amorphous HfO₂ with 6.7 OH per 100 Å² of surface, reaction O-H* + MoCl5 → O-MoCl4* + HCl at a full inhibitor layer of trimethoxy(propyl)silane (bound by Si(nPr)(OMe)3 + H* → SiC5H13O2* + CH4O; 2.5 per nm²), 1.19 nm² supercell, gas pressure 10 Pa by transition-state theory on HSE06-D3(BJ)//r2SCAN+rVV10 (remark: not checked against measurements; from a constrained structure, not a true saddle; its electronic state is in doubt; one patch of a glass that a learned potential made; the true top may be higher; with estimated vibrations) -> lg(k/s⁻¹) for the reaction starting from the adsorbed state, 400 °C -0.8
amorphous SiO₂ with 4.1 OH per 100 Å² of surface, reaction Ru(tmm)(CO)3 → Ru(tmm)(CO)2* + CO (Ru(tmm)(CO)3 = tricarbonyl(trimethylenemethane)ruthenium) at a full inhibitor layer of 1,3-diisopropylimidazol-2-ylidene (bound by IiPr + H* → C9H17N2*; 0.7 per nm²), 1.45 nm² supercell, gas pressure 10 Pa by transition-state theory on optB88-vdW//r2SCAN+rVV10 (remark: not checked against measurements; an unconfirmed saddle; one patch of a glass that a learned potential made; the slab has a lower form; with estimated vibrations) -> lg(k/s⁻¹) for the reaction starting from the adsorbed state, 250 °C -4.2
bare Cu(111), reaction Ru(EtCp)2 → Ru(EtCp)* + EtCp* (Ru(EtCp)2 = bis(ethylcyclopentadienyl)ruthenium) at a full inhibitor layer of 1,3-diisopropylimidazol-2-ylidene (bound by IiPr → IiPr*; 1.3 per nm²), 1.48 nm² cell, gas at 10 Pa by transition-state theory on optB88-vdW//r2SCAN+rVV10 (remark: not checked against measurements; with estimated vibrations) -> lg(k/s⁻¹) for the reaction starting from the adsorbed state, 250 °C -14.2
bare W(110), reaction HfCpCl3 → Hf(C5H5)Cl2* + Cl* (HfCpCl3 = trichloro(cyclopentadienyl)hafnium) at a full inhibitor layer of butanethiol (bound by BuSH → C4H9S* + ½ H2; 6.1 per nm²), less one molecule per cell,, 1.48 nm² cell, gas at 10 Pa by transition-state theory on rev-vdW-DF2//r2SCAN+rVV10 (remark: not checked against measurements; from a constrained structure, not a true saddle; the inhibitors move aside, over an unknown barrier; the reference layer relaxed to a lower form; the top may be a constrained point on the way into the layer; with estimated vibrations) -> lg(k/s⁻¹) for the reaction starting from the adsorbed state, 250 °C -7.4
amorphous Al₂O₃ with 7.2 OH per 100 Å² of surface, reaction O-H* + Ru(EtCp)(NC4H4) → O-Ru(NC4H4)* + EtCpH (Ru(EtCp)(NC4H4) = (ethylcyclopentadienyl)(pyrrolyl)ruthenium), 1.11 nm² supercell, gas pressure 10 Pa by transition-state theory on rev-vdW-DF2//r2SCAN+rVV10 (remark: this method missed its lab check on sticking probabilities; a lower path may exist; one patch of a glass that a learned potential made; the slab has a lower form) -> lg(k/s⁻¹) for the reaction starting from the adsorbed state, 250 °C -12.7
Ru(0001) (clean surface), reaction Ta(NtBu)(NMe2)3 → Ta(NtBu)(NMe2)2* + NMe2* (Ta(NtBu)(NMe2)3 = (tert-butylimido)tris(dimethylamido)tantalum) at a full inhibitor layer of butanethiol (bound by BuSH → C4H9S* + ½ H2; 5.7 per nm²), less one molecule per cell,, 1.57 nm² supercell, gas pressure 10 Pa by transition-state theory on optB88-vdW//r2SCAN+rVV10 (remark: not checked against measurements; a structure isn't fully relaxed; from a constrained structure, not a true saddle; with estimated vibrations) -> lg(k/s⁻¹) for the reaction starting from the adsorbed state, 250 °C -41.6
clean (100) surface of TiN, reaction Mo(CO)6 → Mo(CO)5* + CO* at a full inhibitor layer of hexafluoroacetylacetone (enol) (bound by Hhfac → C5HO2F6* + ½ H2; 2.8 per nm²), 1.78 nm² supercell, gas pressure 10 Pa by transition-state theory on optB88-vdW//r2SCAN+rVV10 (remark: not checked against measurements; from a constrained structure, not a true saddle; its electronic state is in doubt; with estimated vibrations) -> lg(k/s⁻¹) for the reaction starting from the adsorbed state, 250 °C -37.5